Simulation summary

[transition-state theory on rev-vdW-DF2//r2SCAN+rVV10] otherwise H-covered Si0.5Ge0.5(001)-2×1, reaction Si2H6(g) → SiH3* + SiH3* (dissociative adsorption) at the two atoms of one dimer (bare Si and bare Si), 2.46 nm² cell (remark: r2SCAN+rVV10 missed its lab check on barriers; one random arrangement of the alloy): log10 of the rate of crossing the barrier in s⁻¹ (from the gas at 1 Torr, per free site, 400 °C) = 1.0, log10 of the rate of crossing the barrier in s⁻¹ (from the gas at 1 Torr, per free site, 600 °C) = 1.2, log10 of the rate of crossing the barrier in s⁻¹ (from the gas at 1 Torr, per free site, 800 °C) = 1.4, log10 of the rate of crossing the barrier in s⁻¹ (from the gas at 1 Torr, per free site, 1000 °C) = 1.5, log10 of the rate constant of crossing the barrier in s⁻¹ (from the adsorbed state, 400 °C) = 8.7, log10 of the rate constant of crossing the barrier in s⁻¹ (from the adsorbed state, 600 °C) = 9.4
[transition-state theory on RPBE//r2SCAN+rVV10] β-Si3N4(0001) with 6.0 NH2 and 6.0 NH per nm², reaction N-H* + SiCl4 → N-SiCl3* + HCl (first ligand exchange), 1.50 nm² cell (remark: r2SCAN+rVV10 missed its lab check on barriers; a lower path may exist): log10 of the rate of crossing the barrier in s⁻¹ (from the gas at 1 Torr, per free site, 100 °C) = -15.8, log10 of the rate of crossing the barrier in s⁻¹ (from the gas at 1 Torr, per free site, 200 °C) = -12.4, log10 of the rate of crossing the barrier in s⁻¹ (from the gas at 1 Torr, per free site, 300 °C) = -10.1, log10 of the rate of crossing the barrier in s⁻¹ (from the gas at 1 Torr, per free site, 400 °C) = -8.5
[transition-state theory on r2SCAN+rVV10] 2×1-reconstructed clean Ge(001), reaction Si3H8(g) → SiH(SiH3)2* + H* (dissociative adsorption) at neighbouring atoms of two dimers in one row (bare Ge and bare Ge), 2.56 nm² cell (remark: this method missed its lab check on barriers): log10 of the rate of crossing the barrier in s⁻¹ (from the gas at 1 Torr, per free site, 300 °C) = 1.8, log10 of the rate of crossing the barrier in s⁻¹ (from the gas at 1 Torr, per free site, 400 °C) = 1.5, log10 of the rate of crossing the barrier in s⁻¹ (from the gas at 1 Torr, per free site, 500 °C) = 1.4, log10 of the rate constant of crossing the barrier in s⁻¹ (from the adsorbed state, 300 °C) = 7.9, log10 of the rate constant of crossing the barrier in s⁻¹ (from the adsorbed state, 400 °C) = 8.5, log10 of the rate constant of crossing the barrier in s⁻¹ (from the adsorbed state, 500 °C) = 9.0
[transition-state theory on ωB97M-V//r2SCAN+rVV10] Si(100)-(2×1) slab fully Cl-capped at the dimers, one Cl per dimer atom, etch step (*Ge)(*Si)SiCl2 + Cl2(g) → (*Si)SiCl3 + *GeCl (Cl2 breaking the Si-Ge back bond; once the site has reacted with 1 Cl2; Ge in place of one of the site's Si neighbours), 1.18 nm² cell (remark: r2SCAN+rVV10 missed its lab check on barriers; a lower path may exist; includes the strain of a crowded layer): log10 of the rate of crossing the barrier in s⁻¹ (from the gas at 1 Torr, per free site, 25 °C) = -5.0, log10 of the rate of crossing the barrier in s⁻¹ (from the gas at 1 Torr, per free site, 250 °C) = -1.8, log10 of the rate of crossing the barrier in s⁻¹ (from the gas at 1 Torr, per free site, 600 °C) = 0.0, log10 of the rate constant of crossing the barrier in s⁻¹ (from the adsorbed state, 25 °C) = 1.1, log10 of the rate constant of crossing the barrier in s⁻¹ (from the adsorbed state, 250 °C) = 5.6
[transition-state theory on RPBE//r2SCAN+rVV10] hydroxylated α-cristobalite SiO2(101) (4.9 OH/nm², single silanols), etch step (*O)3Si(OCH3) + HCl(g) → (*O)3SiCl + CH3OH(g) (HCl replacing OCH3), 1.63 nm² cell (remark: r2SCAN+rVV10 missed its lab check on barriers): log10 of the rate of crossing the barrier in s⁻¹ (from the gas at 1 Torr, per free site, 25 °C) = -22.8, log10 of the rate of crossing the barrier in s⁻¹ (from the gas at 1 Torr, per free site, 250 °C) = -12.3, log10 of the rate of crossing the barrier in s⁻¹ (from the gas at 1 Torr, per free site, 600 °C) = -6.7
[transition-state theory on rev-vdW-DF2//r2SCAN+rVV10] hydroxylated rutile SnO2(110) (4.7 terminal OH nm⁻², 4.7 bridging OH nm⁻²), reaction O-H* + MoO2Cl2 → O-MoO2Cl* + HCl (first ligand exchange), 1.29 nm² cell (remark: r2SCAN+rVV10 missed its lab check on barriers; sensitive to the slab's thickness): log10 of the rate of crossing the barrier in s⁻¹ (from the gas at 1 Torr, per free site, 100 °C) = 2.8, log10 of the rate of crossing the barrier in s⁻¹ (from the gas at 1 Torr, per free site, 200 °C) = 2.3, log10 of the rate of crossing the barrier in s⁻¹ (from the gas at 1 Torr, per free site, 300 °C) = 2.0, log10 of the rate of crossing the barrier in s⁻¹ (from the gas at 1 Torr, per free site, 400 °C) = 1.9, log10 of the rate constant of crossing the barrier in s⁻¹ (from the adsorbed state, 100 °C) = 7.5, log10 of the rate constant of crossing the barrier in s⁻¹ (from the adsorbed state, 200 °C) = 8.8
[transition-state theory on HSE06-D3(BJ)//r2SCAN+rVV10] otherwise H-saturated 4H-SiC(000-1), reaction H2(g) + Cl* → H* + HCl(g) (exchange with a surface group; the two bonds swap partners) at a surface C atom, a neighbouring C bears H, 0.98 nm² cell (remark: not checked against measurements): log10 of the rate of crossing the barrier in s⁻¹ (from the gas at 1 Torr, per free site, 1100 °C) = -4.8, log10 of the rate of crossing the barrier in s⁻¹ (from the gas at 1 Torr, per free site, 1350 °C) = -3.1, log10 of the rate of crossing the barrier in s⁻¹ (from the gas at 1 Torr, per free site, 1600 °C) = -1.9
[transition-state theory on HSE06-D3(BJ)//r2SCAN+rVV10] clean InP(001)-2×4 with mixed dimers, reaction In(CH3)3(g) → In(CH3)2* + CH3* (dissociative adsorption; In(CH3)2 goes to the P atom and CH3 to the In atom) at the two atoms of one dimer (bare In and bare P), 2.77 nm² cell (remark: r2SCAN+rVV10 missed its lab check on barriers): log10 of the rate of crossing the barrier in s⁻¹ (from the gas at 1 Torr, per free site, 700 °C) = 4.0, log10 of the rate constant of crossing the barrier in s⁻¹ (from the adsorbed state, 400 °C) = 10.1, log10 of the rate constant of crossing the barrier in s⁻¹ (from the adsorbed state, 550 °C) = 10.5, log10 of the rate constant of crossing the barrier in s⁻¹ (from the adsorbed state, 700 °C) = 10.8
[transition-state theory on rev-vdW-DF2//r2SCAN+rVV10] clean Si(001)-(2×1) surface with one Sb substituted just below the reaction site, reaction SiH3CH3(g) → SiH2CH3* + H* (dissociative adsorption) at the two atoms of one dimer (bare Si and bare Si), 2.36 nm² cell (remark: r2SCAN+rVV10 missed its lab check on barriers): log10 of the rate of crossing the barrier in s⁻¹ (from the gas at 1 Torr, per free site, 400 °C) = 1.6, log10 of the rate of crossing the barrier in s⁻¹ (from the gas at 1 Torr, per free site, 600 °C) = 1.7, log10 of the rate of crossing the barrier in s⁻¹ (from the gas at 1 Torr, per free site, 800 °C) = 1.8, log10 of the rate of crossing the barrier in s⁻¹ (from the gas at 1 Torr, per free site, 1000 °C) = 1.8, log10 of the rate constant of crossing the barrier in s⁻¹ (from the adsorbed state, 400 °C) = 9.3, log10 of the rate constant of crossing the barrier in s⁻¹ (from the adsorbed state, 600 °C) = 9.9